Calculated properties

Compound  Symmetry  Case  Functional  Remark  Highest zone-center phonon [cm⁻¹]
Ga4Te3Se  P3m1  +0.75% shear strain between [0001] and [11-20]  rVV10  without LO-TO splitting  270
trigonal Br$_{6}$IrLiRb$_{2}$  No. 164  in the Cs$_{2}$LiIrBr$_{6}$ lattice  PBEsol  without LO-TO splitting  271
CaCoGeSi2  I4mm  -  r²SCAN  without LO-TO splitting  394
triclinic AgF$_{6}$Ti  No. 2  (001) in-plane biaxial strain of +1.5%, no out-of-plane cell relaxation  HISS  without LO-TO splitting  686
cubic Cs$_{2}$F$_{6}$KW  No. 225  -  PBEsol  without LO-TO splitting  531
La3YO8  Cm  -  MACE-MPA-0 (machine-learned potential)  without LO-TO splitting  885
ScO2  C2/m  +3% uniaxial strain along [100]  PBEsol  without LO-TO splitting  929
trigonal CSi$_{5}$  No. 156  6 GPa  MACE-MPA-0 (machine-learned potential)  without LO-TO splitting  677
orthorhombic Ba$_{2}$FeO$_{3}$  No. 71  -  HISS  doubtful: it relaxed to a cell whose proportions differ from the given one's by over 8%; without LO-TO splitting  454
tetragonal Ag$_{2}$PtZn  No. 99  -  PBEsol  without LO-TO splitting  206
rhombohedral GeRu$_{4}$Si$_{3}$  No. 146  2 GPa  r²SCAN  without LO-TO splitting  441
tetragonal LuOsSi$_{3}$  No. 107  -  PBEsol  without LO-TO splitting  444
orthorhombic MoP$_{2}$  No. 36  (100) in-plane biaxial strain of +2%, no out-of-plane cell relaxation  r²SCAN  without LO-TO splitting  503
trigonal MoNi$_{2}$P$_{2}$  No. 164  -  HSE06  without LO-TO splitting  431
AgNa2YCl6  R3  -  r²SCAN  without LO-TO splitting  270
trigonal Cd$_{3}$Hg$_{2}$MgTe$_{6}$  No. 156  -  MACE-MPA-0 (machine-learned potential)  without LO-TO splitting  236
SnSeTe  P-3m1  on the lattice of TiSeTe  rVV10  without LO-TO splitting  226
Zr2MoPd  P4/mmm  -  BEEF-vdW  without LO-TO splitting  221
NbAuLi  Cmme  at 9 GPa  PBEsol  without LO-TO splitting  490
TiNbSiGe  Pmm2  -  PBEsol  without LO-TO splitting  376
rhombohedral Cl$_{6}$PdPt  No. 148  -  PBEsol  without LO-TO splitting  309
monoclinic O$_{7}$Si$_{2}$SnZr  No. 5  in the SnZrGe$_{2}$O$_{7}$ lattice  PBEsol  without LO-TO splitting  923
cubic MnOZr$_{3}$  No. 221  -3% [110] uniaxial strain, lateral dimensions fixed  CHGNet 0.3.0 (machine-learned potential)  without LO-TO splitting  419
tetragonal Al$_{2}$SrTe$_{4}$  No. 97  -  r²SCAN  without LO-TO splitting  353
ZrTiTe4  P2/m  -3% uniaxial strain along [001]  r²SCAN+D3(BJ)  without LO-TO splitting  250
trigonal Cd$_{3}$Hg$_{2}$S$_{8}$Zn$_{3}$  No. 156  -  HSE06  without LO-TO splitting  333
orthorhombic AlB$_{2}$N$_{3}$  No. 36  8 GPa  r²SCAN  without LO-TO splitting  1153
spinel MgO$_{4}$Ti$_{2}$  -  -  GFN1-xTB (tight binding)  without LO-TO splitting  551
trigonal Hg$_{5}$Se$_{4}$Te$_{2}$Zn  No. 156  -  PBEsol  without LO-TO splitting  180
BaCaPtGa  R3m  -  PET-OMAD-S (machine-learned potential)  without LO-TO splitting  195
monoclinic Bi$_{2}$S$_{2}$Te  No. 12  -  r²SCAN+D3(BJ)  without LO-TO splitting  244
cubic In$_{5}$Mg$_{3}$Ni$_{4}$  No. 215  -  PBEsol  without LO-TO splitting  246